Calculated properties

When nickel tin selenide (Ni3SnSe4) (C2, no. 5) is calculated with DFT (r2SCAN), the shortest Ni–Se bond length is 2.32 angstrom and the shortest Sn–Se bond length is 2.63 angstrom.
We ran DFT (r2SCAN) on intermetallic Ni3Rh (C2/m, no. 12) and found that its Ni–Ni nearest-neighbor distance is 2.49 angstrom and its shortest Ni–Rh bond length is 2.53 angstrom.
When intermetallic Sr2Pt7Al12 (P-6, no. 174) is calculated with DFT (r2SCAN), the shortest Pt–Al bond length is 2.50 angstrom, the shortest Sr–Pt bond length is 3.23 angstrom and the shortest Sr–Al bond length is 3.24 angstrom.
We ran r²SCAN+rVV10 on bismuth gallium chloride (Bi5Ga3Cl12) (R-3c, no. 167) and found that its shortest Ga–Cl bond length is 2.18 angstrom and its Bi–Bi nearest-neighbor distance is 3.02 angstrom.
We ran DFT (r2SCAN) on intermetallic NiRh4Ir2Pt2 (C2/m, no. 12) and found that its shortest Ni–Rh bond length is 2.64 angstrom, its shortest Rh–Ir bond length is 2.65 angstrom and its shortest Ir–Pt bond length is 2.68 angstrom.
When ZrTi3 (Pmm2) is calculated with DFT (r2SCAN), the Ti–Ti nearest-neighbor distance is 2.92 angstrom and the shortest Zr–Ti bond length is 2.96 angstrom.
When barium copper sulfide (BaCuS2) (P4/nmm, no. 129) is calculated with DFT (r2SCAN), the shortest Cu–S bond length is 2.32 angstrom and the shortest Ba–S bond length is 3.14 angstrom.
We ran r²SCAN+rVV10 on K3LiPu2Se6 (C2/m) and found that its shortest Pu–Se bond length is 2.83 angstrom, its shortest Li–Se bond length is 2.89 angstrom and its shortest K–Se bond length is 3.26 angstrom.